Q: What does r2SCAN+rVV10 give for a monoclinic Ga₂O₃(100)/cubic ZnTe(100) stack?
A: The work of separation (WoS) is 0.596 J/m^2, the shortest interatomic distance across the interface is 2.03 Å and the interface dipole potential step ΔV is -0.528 eV.

Q: What does r2SCAN+rVV10 give for a cubic HfN(100)/cubic Nb₃Ge(100) stack?
A: The work of separation (WoS) is 2.74 J/m^2, the shortest interatomic distance across the interface is 2.13 Å and the work function difference (film minus the substrate) is -1.47 eV.

Task: estimate the r2SCAN+rVV10 result for a cubic Nb₃Al₂C(110)/cubic BaSnO₃(110) stack (remark: this method failed a lab check: work of separation).
Answer: work of separation (WoS) 3.20 J/m^2

Q: What does r2SCAN+rVV10 give for a cubic TiN(100)/D03-ordered Fe₃Al(100) stack?
A: The work of separation (WoS) is 3.95 J/m^2, the shortest interatomic distance across the interface is 1.94 Å and the work function difference (film minus the substrate) is -1.37 eV.

Task: estimate the r2SCAN+rVV10 result for a TiO₂(101) (I4₁/amd)/orthorhombic AlGaN₂(100) [wurtzite (11-20)] stack, fit 2.
Answer: work of separation (WoS) 1.33 J/m^2, shortest interatomic distance across the interface 1.82 Å and interface dipole potential step ΔV -0.197 eV

Q: What does r2SCAN+rVV10 give for a 3C-Ag(110)/delafossite PtCoO₂(011̄2) stack, fit 2?
A: The work of separation (WoS) is 1.66 J/m^2, the shortest interatomic distance across the interface is 2.50 Å and the work function difference (film minus the substrate) is -0.829 eV.

Q: What does r2SCAN+rVV10 give for a rhombohedral Y₆WO₁₂(112̄0)/rhombohedral In₆WO₁₂(112̄0) stack?
A: The work of separation (WoS) is 2.90 J/m^2, the shortest interatomic distance across the interface is 2.07 Å and the interface dipole potential step ΔV is -1.46 eV.

Q: What does r2SCAN+rVV10 give for the LiTaO₃(101̄0) (lithium niobate type)/CuPd(110) interface (remark: this method failed a lab check: a work of adhesion's change between two substrates)?
A: The interfacial cleavage energy is 1.17 J/m^2, the Wad (capped at 2γ_metal) is 1.17 J/m^2 and the θc is 114 deg.

Q: What does r2SCAN+rVV10 give for a bct In(110)/cubic GaN(110) stack (remark: this method failed a lab check: work of separation)?
A: The work of separation (WoS) is 1.32 J/m^2.

Q: What does r2SCAN+rVV10 give for Ru(0001) on ZrSiO4(101) (zircon structure) (remark: this method failed a lab check: a work of adhesion's change between two substrates)?
A: The interfacial cleavage energy is 1.35 J/m^2, the Wad (capped at 2γ_metal) is 1.35 J/m^2 and the θc is 126 deg.

Task: estimate the r2SCAN+rVV10 result for a hexagonal Nd(0001)/tetragonal InBi(001) stack.
Answer: work of separation (WoS) 1.62 J/m^2, shortest interatomic distance across the interface 3.00 Å and work function difference (film minus the substrate) -1.10 eV

Q: What does r2SCAN+rVV10 give for a cubic MgSe(100)/trigonal Pr₂O₃(0001) stack?
A: The work of separation (WoS) is 0.922 J/m^2, the shortest interatomic distance across the interface is 1.95 Å and the interface dipole potential step ΔV is 0.440 eV.

Task: estimate the r2SCAN+rVV10 result for Pm-3m KTaO3(110) on P4mm BaTiO3(110), fit 2.
Answer: work of separation (WoS) 2.98 J/m^2, shortest interatomic distance across the interface 1.99 Å and interface dipole potential step ΔV 0.694 eV

Task: estimate the r2SCAN+rVV10 result for a pyroxene-type BiGaO₃(100)/tetragonal Zr₃GeO₈(001) stack.
Answer: work of separation (WoS) 1.79 J/m^2, shortest interatomic distance across the interface 2.19 Å and interface dipole potential step ΔV -2.03 eV

Q: What does r2SCAN+rVV10 give for a marcasite-type NiSb₂(110)/orthorhombic MoO₃(100) stack (remark: this method failed a lab check: work of separation)?
A: The work of separation (WoS) is 0.620 J/m^2.

Task: estimate the r2SCAN+rVV10 result for I4/mmm In(110) on F-43m ZnS(110), fit 2 (remark: this method failed a lab check: work of separation).
Answer: work of separation (WoS) 0.494 J/m^2